Formula; Space group; Case; Theory; Remark; Result
O5SbTa; Pmc2_1, #26; -; PET-OMat-S (machine-learned potential); doubtful; atomic volume 14 Å³ per atom
CdPb2SSe2; I4mm, #107; -; LAK; doubtful: it includes the strain energy of another functional's geometry; formation energy -0.7 eV atom⁻¹
ordered Na0.8Li0.2I; R-3m, #166; -2% biaxial strain in the (11-20) plane; PBEsol; -; atomic volume 31 Å³ per atom
AuInMg2S4; I-42m, #121; +3% biaxial strain in the (001) plane; r²SCAN; -; "hole conductivity effective mass (directional harmonic mean) 2.698 m₀; strain energy per atom 6.520 meV atom⁻¹; half-trace of the in-plane stress tensor (compression negative) 1.484 GPa"